{"formula": "fluorine interstitial in the subsurface region of C54-TiSi₂(111) (Si-terminated)", "case": "axes a < b < c, the most weakly bound atom of an adsorbed layer of 4.4 F atoms/nm² (3 per cell), with the others left on the surface, most stable site 2.15 to 4.3 Å deep", "xc": "rev-vdW-DF2", "remark": "this method missed its lab check on pure metals; the clean surface is partly reconstructed; reference state: metastable, as a structure with another adatom moved lies lower", "energy with respect to surface-adsorbed F [eV]": 2.80}
{"formula": "subsurface F_i beneath Al/Ir-terminated IrAl(110)", "case": "2.0 F atoms/nm², most stable site up to 2.15 Å deep", "xc": "RPBE on rescaled rev-vdW-DF2 geometries", "remark": "the same calculation in rev-vdW-DF2 missed its lab check on pure metals; a whole plane shifted sideways, so it may depend on the slab's size; reference state: has an imaginary mode, so a lower structure may lie near", "energy with respect to surface-adsorbed F [eV]": 4.89}